First-principles data

AuBa2Mg in #160, (11-20) surface plane, 19.0 Å slab by HSE06 -> WF 2.65 eV